formula & space group & system & theory & remark & formation energy in the +3 charge state with the Fermi level at the valence band maximum [eV] \\
\hline
cubic InP & F-43m & interstitial palladium atom, in the growth that favours it most, with chemical potentials relative to the elements of -0.83 eV for Pd & r2SCAN+rVV10 with HSE06 band edges & a lower state may be missing; the defect may not keep this charge in a larger cell; not checked against measurements & 2.18 \\